DFT results

crystal, space group, case, theory, remark, ΔM_tot per vacancy [μB]
NdNiGe, Pnma, neutral Ni vacancy, DFT (r2SCAN), 4f moments left out, 0.00
tetragonal hafnium oxysulfide, P4/nmm, neutral vacant hafnium site, DFT (r2SCAN), -, 0.00